C_S defect in freestanding single-layer 2H-MoS$_2$ at +2% biaxial strain by rev-vdW-DF2 (remark: not checked against measurements) => formation energy when neutral (from graphite and α-S) 3.73 eV
threefold-coordinated Si atom with one dangling bond and three Si neighbours, near the interface between Si$_2$N$_2$O and Si(001), 1.0 Å into the Si from interface 2, total charge +1, reaction: Si-H + H in a bond of the channel → bare Si + H2 by HISS + transition-state theory with a kT/h prefactor (remark: one path at one site in one model; the H2 is bound to the site; the same calculation in HSE06 missed its lab check) => common logarithm of the zero-point-corrected back-reaction rate in s⁻¹ at 125 °C 9.1, common logarithm of the zero-point-corrected back-reaction rate in s⁻¹ at 400 °C 10.9
stack of amorphous SiO$_2$ between Mo(110) electrodes with 1.8 extra O atoms/nm², the stack's interface 2 by r²SCAN (remark: one small model of the interface; the same calculation in HSE06 failed its lab check) => electron Schottky barrier height at the metal/oxide interface 2.56 eV
reaction Ti(CH3CH(CH3)O)(NH3)* → Ti(CH3CH(CH3)O)(NH2)* + H* on N/Ti-terminated TiN(100) by optB88-vdW//rev-vdW-DF2 (remark: the same calculation in rev-vdW-DF2 missed its lab check; the barrier may be too low, as DFT didn't follow the whole path) => transition-state energy relative to the adsorbed reactant 0.38 eV
reaction of Sn(OH)$_3$(OIn(OH)$_2$(H$_2$O)) with HF in water to yield InF(OH)$_2$(H$_2$O) and Sn(OH)$_4$, 1 molar in pure water, molecules treated as undissociated, explicit solvent omitted by ωB97M-V/SMD//B3LYP-D4 (remark: checked against only a few measurements; the continuum hydrates HF too weakly) => ΔG of reaction (25 °C) -43.4 kJ/mol, electronic reaction energy ΔE -18.6 kJ/mol
amorphous mixed oxide of indium, gallium and zinc in the atomic proportions 2:2:1, In atom (bonded to 5 O at 2.04 to 2.28 Å), melt-quench model no. 2, without defects by r2SCAN with semicore states (remark: such values missed their lab check, which had only other elements; a learned potential made the glass) => QCC C_Q for In-115 -169 MHz
F-decorated O vacancy near the interface of amorphous Al$_2$O$_3$ on amorphous InGaZnO$_4$, 2.5 Å deep in a-InGaZnO$_4$, measured from interface 2 by HSE06 (remark: one site in one model; includes a wider rearrangement of the stack; not checked against measurements) => E$_b$ (positive if bound) vs. interstitial F 6.3 Å into amorphous InGaZnO$_4$, E$_F$ at the conduction band minimum of amorphous InGaZnO$_4$ 0.99 eV
Ga$_2$O$_3$ (amorphous), O atom (bonded to 3 Ga at 1.81 to 1.97 Å), melt-quench model no. 4, without defects by r²SCAN (remark: such values missed their lab check; a learned potential made the glass) => NQCC C_Q for ¹⁷O 5.55 MHz, quadrupolar asymmetry parameter η$_Q$ 0.61
rutile titanium dioxide, point defect Cr$_{Ti}$ by HSE06 (remark: less sure for a partly filled d or f shell; the host's gap is unsure; this method missed its lab check) => charge-state transition level (2+/+) referenced to the VBM 0.52 eV, charge-state transition level (2+/+) under the CBM 2.89 eV, charge-state transition level (−/2−) referenced to the VBM 2.98 eV, charge-state transition level (−/2−) under the CBM 0.43 eV
MgO(100) from a bare start, with 5.7 O per nm² substituted, each by 2 Br, reaction O(surface) + Br2(g) → 2 Br(surface) + 1/2 O2(g), periodic surface cell, 1.41 nm² in area by r2SCAN+rVV10 (remark: not checked against measurements; a rebuilt layer, which a real surface needn't reach) => mean ΔE$_{rxn}$ from zero up to this coverage 0.58 eV
Al(CH3)2Cp adsorbed on Al/Rh-terminated RhAl(110) by r2SCAN+rVV10//rev-vdW-DF2 (remark: the same calculation in rev-vdW-DF2 missed its lab check) => formation energy (against Al(CH3)2Cp(g)) -2.82 eV, formation energy referenced to solid Al and gas-phase CH$_4$ and H$_2$ 5.06 eV
H$_3$O⁺-mediated Ge–O bond hydrolysis in Ge(OH)$_2$F–OGe(OH)$_3$ (GeO$_2$ cluster model) in aqueous solution, microsolvated by 3 extra waters, 1 mol/L etchant, associative route by ωB97M-V/SMD//B3LYP-D4 (remark: this method missed its lab check; the change with temperature is unreliable; probably too high, as the hydronium must stay beside the bond) => Δ‡G at 80 °C (greatest increase from the reactants or any preceding local minimum) 62.2 kJ/mol, log10 of the reaction rate per bond in 1/s from the Eyring equation at 80 °C with 1 M etchant 3.7, Δ‡G at 160 °C (greatest increase from the reactants or any preceding local minimum) 81.3 kJ/mol, log10 of the reaction rate per bond in 1/s from the Eyring equation at 160 °C with 1 M etchant 3.2
methyl-terminated OSG (SiCOH) with Me/Si ≈ 0.33 (Si$_{30}$C$_{10}$O$_{55}$H$_{30}$ cell), reaction Si-CH3 + HF → Si-F + CH4 of one molecule with one Si-CH3 bond, site selected as typical, Si–C distance 1.83 Å, first shell of 3 O and 1 C for the attacked Si, 3 H and 1 Si for the leaving C, Si–C–neighbor angles 110°, 111°, 112° by PBE0-D3(BJ) on r2SCAN+rVV10 geometries (remark: the same calculation in r2SCAN+rVV10 missed its lab check on reaction energies; the glass is a bond-switching model) => ΔE$_r$ (free gas + empty glass → reacted glass + free gaseous byproduct, < 0 if favorable) -1.37 eV
clean Mo(110), In atom (in C2H6In; bonded to 2 C, and to 4 Mo of the surface) of the adsorbed product of the step InMe3 → InMe2* + Me*, adsorbate coverage of 0.89 per nm² by RPBE ΔSCF on r2SCAN+rVV10 geometries (remark: not checked against measurements; the product may have lower forms) => core-level In 3d5/2 binding-energy shift (relative to In bonded to 3 C in gaseous InMe3, after adding the adsorbate-free surface's work function) -2.18 eV
SnO$_2$ (P42/mnm) with a substitutional niobium concentration of 1.7×10²¹ cm⁻³ (6.25% of the tin positions), non-SOC calculation, ordered array of neutral impurities, host at its undoped r2SCAN lattice constants by r²SCAN (remark: not checked against measurements; dopant states pin the Fermi level, so the carrier count is an estimate) => mean energy of the lowest majority-spin Nb d level in the conduction band (above the valence band edge) 2.60 eV, bottom of the lowest majority-spin Nb d level in the conduction band (above the valence band edge) 2.41 eV, top of the lowest majority-spin Nb d level in the conduction band (above the valence band edge) 2.66 eV, degree of filling of the lowest majority-spin niobium d impurity level in the conduction band 77 %, share on Nb of the lowest majority-spin Nb d level in the conduction band 74 %
acetic acid adsorbed on bare W(110), coverage 0.88 per nm², intact by vdW-DF2 (remark: at best metastable, as a reacted form is lower in r2SCAN+rVV10) => shortest C(adsorbate)-W(surface) bond length 2.25 Å
bixbyite In2O3 (space group Ia-3), Cl on O's site, charge +1, no free-carrier scattering, 1e20 defects/cm³ by PBEsol (partly with r2SCAN force constants) + T-matrix and Boltzmann transport (remark: the same calculation in r2SCAN missed its lab check on dopants that give free carriers; the defect's scattering is probably a little low) => κ$_L$ (300 K, defect IFC perturbation only) 11.6 W/(m K)
(2×2)-O_hcp/Ru(0001) at θ_O = 0.25, N atom (bonded to 2 C and Hf; one of 2 alike) of intact adsorbed Hf(NMe2)4, adsorbate coverage of 0.99 per nm² by PBEsol ΔSCF on r2SCAN+rVV10 geometries (remark: its lab check passed, but had no case like this) => N 1s XPS peak position on a Fermi-referenced binding-energy scale calibrated with one measured line 397.75 eV
amorphous mixed oxide of indium, gallium and zinc in the atomic proportions 1:1:4, O atom (bonded to 1 In and 3 Zn; 3.40 Å from the defect) at interstitial H (charge +1; as a hydroxyl; nearest metals Zn at 2.4 Å, Ga at 2.5 Å, Zn at 2.7 Å, Zn at 2.7 Å and Zn at 2.7 Å) by LAK on r2SCAN geometries (remark: such values missed their lab check; a learned potential made the glass; includes a lasting rearrangement of the glass) => NQCC C_Q for ¹⁷O 3.28 MHz
one adsorbed W atom on a (111)-oriented Ir substrate compressed by 3% along both in-plane directions by transition-state theory on RPBE with r2SCAN+rVV10's prefactor (remark: not checked against measurements) => hopping rate per path in the easiest direction at 25 °C 730 s⁻¹, hopping rate per path in the easiest direction at 100 °C 63000 s⁻¹, hopping rate per path in the easiest direction at 250 °C 1e+07 s⁻¹, hopping rate per path in the easiest direction at 400 °C 1.7e+08 s⁻¹
gaseous 1,2,4,5-C6H2F4⁺, doublet, cation of: 1,2,4,5-tetrafluorobenzene by ωB97X-D3(BJ) => charge on each fluorine atom by Hirshfeld partitioning 0.04 e, Hirshfeld charge on each C atom that bears no H 0.16 e, Hirshfeld charge per CH group 0.10 e, Hirshfeld spin on each F 0.07, Hirshfeld spin population on each C atom that bears no H 0.20, Hirshfeld spin population ρ$_s$ of each CH group -0.04
clean Si(111)-2×2 with adatoms, reaction SiH2Cl2(g) → SiH2Cl* + Cl* (dissociative adsorption; SiH2Cl goes to the Si rest atom and Cl to the Si adatom) at an adatom and the nearest rest atom (bare Si and bare Si), 1.54 nm² cell by rev-vdW-DF2//r2SCAN+rVV10 (remark: r2SCAN+rVV10 missed its lab check on barriers) => energy barrier measured from the adsorbed state 0.26 eV, E$_{TS}$ − E(separated reactants) -0.12 eV, reverse barrier 1.82 eV, effective energy barrier (largest climb from any state to any later state on the path) 0.26 eV
adsorbed SiHOCH(CH$_3$)$_2$ on the Si termination of C49-TiSi$_2$(021) (indexed with a < c < b) by r2SCAN+rVV10//rev-vdW-DF2 (remark: the same calculation in rev-vdW-DF2 missed its lab check; the surface itself rearranges) => reaction energy of formation from gaseous CH$_4$, H$_2$O, SiH$_4$ and H$_2$ 0.86 eV
amorphous indium-zinc oxide (2:1 In:Zn), O atom (bonded to 2 In and 2 Zn at 1.97 to 2.30 Å), melt-quench model no. 2, without defects by r2SCAN with semicore states (remark: such values missed their lab check; a learned potential made the glass) => NQCC C_Q for ¹⁷O 2.40 MHz